DFT results

polar orthorhombic (Pca21) HfO2 with Ti on 6.25% of the cation sites, (001)-oriented film at -1% epitaxial strain, biaxial, one Hf30Ti2O64 special quasirandom structure, uniform switching through the t-phase
functional: r2SCAN+rVV10
remark: not checked against measurements
switching barrier: 90.2 meV per formula unit
energy of the reversed state relative to the start, with the dopants left in place: 2.0 meV per formula unit
spontaneous polarization (half the charge switched along c): 58.0 μC/cm²

Li/Ga co-substituted wurtzite ZnO with cation-site fractions of 8.33% Li and 8.33% Ga, zero pressure, single Zn40Li4Ga4O48 SQS realization, uniform (no nucleation or domain walls) switching through the layered hexagonal structure
functional: r2SCAN
remark: not checked against measurements
switching barrier: 81.9 meV per formula unit
energy of the reversed state relative to the start, with the dopants left in place: 0.4 meV per formula unit
spontaneous polarization (half the charge switched along c): 84.3 μC/cm²

HfO2 in the polar orthorhombic Pca2_1 phase, biaxial strain -1% in the (111) film plane, domain-wall-free switching through Pbcm with oxygen anions penetrating the cation planes
functional: PBEsol
remark: not checked against measurements
switching barrier: 165.6 meV per formula unit
spontaneous polarization (half the charge switched along c): 66.8 μC/cm²

wurtzite Al0.67Sc0.33N with B on 8.33% of the cation sites, (0001) film at 0% biaxial strain, one quasi-random Al28Sc16B4N48 cell, lowest unconstrained path found for polarization reversal in 48 formula units
functional: r2SCAN+rVV10
remark: not checked against measurements
switching barrier: 52.2 meV per formula unit

orthorhombic Pca2_1 HfO2 with Y and Sc on 3.12% and 3.12% of the cation sites and compensating V_O on 1.56% of the O sites, σ = 0, Hf30YScO63 SQS (one configuration), homogeneous P reversal through Pbcm, O anions traversing the metal planes
functional: r2SCAN+rVV10
remark: not checked against measurements
switching barrier: 166.3 meV per formula unit
energy of the reversed state relative to the start, with the dopants left in place: 2.9 meV per formula unit
spontaneous polarization (half the charge switched along c): 67.4 μC/cm²

orthorhombic Pca2_1 HfO2 with Gd and Ce on 6.25% and 3.12% of the cation sites and compensating V_O on 1.56% of the O sites, unstressed, one Hf29Gd2CeO63 SQS, +P to −P along the lowest unconstrained path located, 32 f.u. switched
functional: HSE06 on r2SCAN+rVV10 geometries
remark: not checked against measurements
switching barrier: 48.2 meV per formula unit

polar orthorhombic ZrO2 (space group Pca2_1) with 6.25% of the cations replaced by Y and 6.25% by Nb, Zr28Y2Nb2O64 SQS (one configuration), (001) film strained biaxially by 0%, collective polarization reversal with role reversal of polar and spacer layers
functional: r2SCAN
remark: not checked against measurements
switching barrier: 30.5 meV per formula unit
energy of the reversed state relative to the start, with the dopants left in place: -1.6 meV per formula unit
spontaneous polarization (half the charge switched along c): 50.9 μC/cm²

polar o-HfO2 with 3.12% of the cations replaced by Sr and 1.56% of the O sites left vacant as compensation, Hf31SrO63 SQS (one configuration), (111) film strained biaxially by -1%, collective polarization reversal with role reversal of polar and spacer layers
functional: HSE06 on r2SCAN+rVV10 geometries
remark: not checked against measurements
switching barrier: 66.2 meV per formula unit

polar orthorhombic (Pca21) Hf0.5Zr0.5O2, (001) film at -3% biaxial strain, one quasi-random Hf16Zr16O64 cell, uniform polarization reversal with oxygen crossing the cation planes, through Pbcm
functional: r2SCAN+rVV10
remark: not checked against measurements
switching barrier: 109.3 meV per formula unit
spontaneous polarization (half the charge switched along c): 64.8 μC/cm²

wurtzite-type Al0.75Sc0.25N with lutetium substituted on 8.33% of the cation sites, zero pressure, single Al32Sc12Lu4N48 SQS realization, uniform (no nucleation or domain walls) switching through the layered hexagonal structure
functional: r2SCAN+rVV10
remark: not checked against measurements
switching barrier: 110.1 meV per formula unit
energy of the reversed state relative to the start, with the dopants left in place: 12.6 meV per formula unit
spontaneous polarization (half the charge switched along c): 109.7 μC/cm²

polar o-ZrO2 with 6.25% of the cations replaced by Sb and 1.56% of the O sites left vacant as compensation, cell relaxed to zero stress, single Zr30Sb2O63 SQS, all units switched together via the tetragonal structure
functional: r2SCAN
remark: not checked against measurements
switching barrier: 42.6 meV per formula unit
energy of the reversed state relative to the start, with the dopants left in place: 32.0 meV per formula unit
spontaneous polarization (half the charge switched along c): 42.8 μC/cm²

wurtzite-type Al0.75Sc0.25N with lanthanum substituted on 16.7% of the cation sites, biaxially strained (-1%) (0001) film, single Al28Sc12La8N48 SQS, coherent polarization reversal through the layered hexagonal phase
functional: r2SCAN+rVV10
remark: not checked against measurements
switching barrier: 349.2 meV per formula unit
energy of the reversed state relative to the start, with the dopants left in place: -8.0 meV per formula unit
spontaneous polarization (half the charge switched along c): 109.4 μC/cm²

wurtzite-type Ga0.75Sc0.25N with aluminum substituted on 25% of the cation sites, unstressed, one Ga24Sc12Al12N48 SQS, +P to −P along the lowest unconstrained path located, 48 f.u. switched
functional: r2SCAN
remark: not checked against measurements
switching barrier: 81.0 meV per formula unit

Ca/Zr co-substituted wurtzite GaN with cation-site fractions of 4.17% Ca and 4.17% Zr, unstressed, one Ga44Ca2Zr2N48 SQS, +P to −P along the lowest unconstrained path located, 48 f.u. switched
functional: r2SCAN+rVV10
remark: not checked against measurements
switching barrier: 107.2 meV per formula unit

wurtzite AlN with Cr on 4.17% of the cation sites, stress-free, one quasi-random Al46Cr2N48 cell, lowest unconstrained path found for polarization reversal in 48 formula units
functional: PBEsol
remark: not checked against measurements
switching barrier: 92.9 meV per formula unit

wurtzite-type Zn0.67Mg0.33O with beryllium substituted on 8.33% of the cation sites, zero pressure, single Zn28Mg16Be4O48 SQS realization, uniform (no nucleation or domain walls) switching through the layered hexagonal structure
functional: HSE06 on r2SCAN+rVV10 geometries
remark: not checked against measurements
switching barrier: 92.4 meV per formula unit

wurtzite-type ZnO with magnesium substituted on 66.7% of the cation sites, biaxially strained (-1%) (0001) film, single Mg32Zn16O48 SQS, coherent polarization reversal through the layered hexagonal phase
functional: HSE06 on r2SCAN+rVV10 geometries
remark: not checked against measurements
switching barrier: 232.7 meV per formula unit

polar o-ZrO2 with 3.12% of the cations replaced by Ca and 1.56% of the O sites left vacant as compensation, (111) film with ε_xx = ε_yy = -1% in the film plane, one Zr31CaO63 SQS supercell, homogeneous reversal via space group Pbcm, O atoms traversing the cation planes
functional: r2SCAN+rVV10
remark: not checked against measurements
switching barrier: 127.3 meV per formula unit
energy of the reversed state relative to the start, with the dopants left in place: 0.2 meV per formula unit
spontaneous polarization (half the charge switched along c): 64.3 μC/cm²
spontaneous polarization (normal to the film): 37.9 μC/cm²

wurtzite Al0.83Sc0.17N with Lu on 2.08% of the cation sites, stress-free, one quasi-random Al39Sc8LuN48 cell, lowest unconstrained path found for polarization reversal in 48 formula units
functional: PBEsol
remark: not checked against measurements
switching barrier: 75.0 meV per formula unit

wurtzite ZnO with Ca on 8.33% of the cation sites, stress-free, one quasi-random Zn44Ca4O48 cell, uniform polarization reversal through the layered hexagonal structure
functional: r2SCAN+rVV10
remark: not checked against measurements
switching barrier: 92.1 meV per formula unit
energy of the reversed state relative to the start, with the dopants left in place: 0.0 meV per formula unit
spontaneous polarization (half the charge switched along c): 80.7 μC/cm²

polar o-HfO2 with 6.25% of the cations replaced by Mn and 3.12% of the O sites left vacant as compensation, σ = 0, one Hf30Mn2O62 SQS supercell, coherent polarization reversal with polar/spacer layer exchange
functional: PBEsol
remark: not checked against measurements
switching barrier: 70.0 meV per formula unit
energy of the reversed state relative to the start, with the dopants left in place: 38.6 meV per formula unit
spontaneous polarization (half the charge switched along c): 49.0 μC/cm²

wurtzite-type Al0.67Sc0.33N with yttrium substituted on 8.33% of the cation sites, (0001) thin film, +3% epitaxial strain, one Al28Sc16Y4N48 SQS supercell, lowest unconstrained path found for ferroelectric switching of 48 f.u.
functional: PBEsol
remark: not checked against measurements
switching barrier: 24.6 meV per formula unit

wurtzite AlN doped with Ge (18.8% of cation sites), charge-compensated by cation vacancies (6.25% of cation sites), zero pressure, single Al36Ge9N48 SQS realization, uniform (no nucleation or domain walls) switching through the layered hexagonal structure
functional: PBEsol
remark: not checked against measurements
switching barrier: 190.4 meV per formula unit
energy of the reversed state relative to the start, with the dopants left in place: 9.9 meV per formula unit
spontaneous polarization (half the charge switched along c): 134.6 μC/cm²

polar orthorhombic (Pca21) ZrO2 with Ce on 6.25% of the cation sites, (111) film at -1% biaxial strain, one quasi-random Zr30Ce2O64 cell, uniform polarization reversal with the polar and spacer layers swapping roles
functional: r2SCAN+rVV10
remark: not checked against measurements
switching barrier: 29.9 meV per formula unit
energy of the reversed state relative to the start, with the dopants left in place: 0.0 meV per formula unit
spontaneous polarization (half the charge switched along c): 52.5 μC/cm²
spontaneous polarization (normal to the film): 31.0 μC/cm²

polar orthorhombic (Pca21) Hf0.5Zr0.5O2 with La on 6.25% of the cation sites and compensating vacancies on 1.56% of the O sites, (111) film at +2% biaxial strain, one quasi-random Hf15Zr15La2O63 cell, uniform polarization reversal with the polar and spacer layers swapping roles
functional: r2SCAN
remark: not checked against measurements
switching barrier: 24.2 meV per formula unit
energy of the reversed state relative to the start, with the dopants left in place: 12.1 meV per formula unit
spontaneous polarization (half the charge switched along c): 36.9 μC/cm²

HfO2:Si (polar orthorhombic, Pca2_1) with Si on 6.25% of cation sites and 1.56% of O sites vacant, the vacancies uncompensated, cell relaxed to zero stress, single Hf30Si2O63 SQS, all units switched together via the tetragonal structure
functional: HSE06 on r2SCAN+rVV10 geometries
remark: not checked against measurements; the tetragonal structure is distorted
switching barrier: 40.7 meV per formula unit

wurtzite AlN with Gd on 8.33% of the cation sites, (0001) film at +2% biaxial strain, one quasi-random Al44Gd4N48 cell, uniform polarization reversal through the layered hexagonal structure
functional: LDA
remark: not checked against measurements
switching barrier: 252.8 meV per formula unit
energy of the reversed state relative to the start, with the dopants left in place: 0.6 meV per formula unit

Hf0.5Zr0.5O2:Ge (polar orthorhombic, Pca2_1) with Ge on 3.12% of cation sites and 1.56% of O sites vacant, the vacancies uncompensated, σ = 0, Zr16Hf15GeO63 SQS (one configuration), homogeneous P reversal through Pbcm, O anions traversing the metal planes
functional: PBEsol
remark: not checked against measurements
switching barrier: 144.5 meV per formula unit
energy of the reversed state relative to the start, with the dopants left in place: 1.1 meV per formula unit
spontaneous polarization (half the charge switched along c): 68.3 μC/cm²

polar o-Hf0.5Zr0.5O2 with 6.25% of the cations replaced by Y and 1.56% of the O sites left vacant as compensation, (111) thin film, +1% epitaxial strain, one Hf15Zr15Y2O63 SQS supercell, lowest unconstrained path found for ferroelectric switching of 32 f.u.
functional: r2SCAN+rVV10
remark: not checked against measurements
switching barrier: 33.5 meV per formula unit

polar orthorhombic Hf0.5Zr0.5O2 (space group Pca2_1) with 12.5% of the cations replaced by Gd and 12.5% by Ta, unstressed, one Hf12Zr12Gd4Ta4O64 SQS, +P to −P along the lowest unconstrained path located, 32 f.u. switched
functional: HSE06 on r2SCAN+rVV10 geometries
remark: not checked against measurements; the saddle is unconfirmed; may be too low
switching barrier: 12.7 meV per formula unit

wurtzite AlN with In on 16.7% of the cation sites, with the dopants filling whole columns along c, stress-free, Al40In8N48 cell, uniform polarization reversal through the layered hexagonal structure
functional: r2SCAN+rVV10
remark: not checked against measurements
switching barrier: 329.1 meV per formula unit
energy of the reversed state relative to the start, with the dopants left in place: 0.0 meV per formula unit
spontaneous polarization (half the charge switched along c): 129.3 μC/cm²

Zn/Ta co-substituted wurtzite AlN with cation-site fractions of 4.17% Zn and 2.08% Ta, unstressed, one Al45Zn2TaN48 SQS, +P to −P along the lowest unconstrained path located, 48 f.u. switched
functional: LDA
remark: not checked against measurements
switching barrier: 91.3 meV per formula unit